Simulation summary

Calculations on MgZnO2 (P-4m2) with r2SCAN+D3(BJ)-ATM yield a ΔEf of -2.25 eV per atom.
With PET-OMat-S (machine-learned potential), we obtain for Ti2Pt2CoCu3 (Pm) a ΔEf of -0.44 eV per atom.
With PET-MAD-S 1.6 (machine-learned potential), we obtain for SrPd2GaSn (P4/nmm) a ΔEf of -0.75 eV per atom.
With DFT (r2SCAN), we obtain for U₃FePt₂Ga₃ (#174) (remark: doubtful) a ΔEf of -0.64 eV per atom.
Calculations on RhCo₃ (#123) with DFT-PBEsol yield a ΔEf of 0.07 eV per atom.
With DFT (r2SCAN), we obtain for Hf4Pt4Zn3Cd (P-1) a ΔEf of -0.88 eV per atom.
With r2SCAN+rVV10, we obtain for PdCu₃Ag₅ (#44) (remark: doubtful: it includes the strain energy of another functional's geometry) a ΔEf of 0.05 eV per atom.
Calculations on Fr₂TaOCl₅ (#107) with hybrid DFT (HSE06) yield a ΔEf of -2.00 eV per atom.